DFT results

Task: estimate the r²SCAN+D3(BJ) result for BiSb₃S₃Te₃ in Pm, monoclinic (remark: doubtful: the gap is so narrow that the bands may be inverted).
Answer: CBM effective mass 0.21 m0

Q: What does r²SCAN give for Au2Rh2Ge2Se5S3 in Cm (remark: doubtful)?
A: The CBM effective mass is 0.34 m0.

Task: estimate the r²SCAN result for Zn₅CdS₂SeTe₃ in Cm, monoclinic.
Answer: CBM effective mass 0.14 m0

Q: What does LDA+U give for K₂VCl₃F in Immm, orthorhombic (remark: not the ground state; doubtful)?
A: The CBM effective mass is 1.00 m0.

Q: What does GGA-PBEsol give for Cs₄BeP₂ in R3̄m, rhombohedral?
A: The CBM effective mass is 0.33 m0.

Task: estimate the r²SCAN result for SrHOBr in P63mc.
Answer: CBM effective mass 0.36 m0

Q: What does AM05 give for BaAgF₅ in P1̄, triclinic (remark: doubtful)?
A: The CBM effective mass is 3.76 m0.

Task: estimate the LDA result for ScSbO₄ in P2₁/c, monoclinic.
Answer: CBM effective mass 0.45 m0

Task: estimate the r²SCAN result for Si4PN3 in C2/m (remark: doubtful: the gap is so narrow that the bands may be inverted).
Answer: CBM effective mass 0.40 m0

Task: estimate the r²SCAN result for Hg₂Mg₂Zn₂SSe₅ in Cm, monoclinic.
Answer: CBM effective mass 0.14 m0

Q: What does GGA-PBEsol give for LaZrSbO6 in P312?
A: The CBM effective mass is 0.57 m0.

Q: What does GFN1-xTB (tight binding) give for BeAg₂Cl₄ in I4̄2m, tetragonal?
A: The CBM effective mass is 0.75 m0.